DFT results

Task: estimate the r2SCAN+rVV10 result for Cu2HgS3SeSn (Cm, #8).
Answer: density 5.92 g/cm³, energy above competing phases 31 meV/atom and cohesive energy 3.42 eV/atom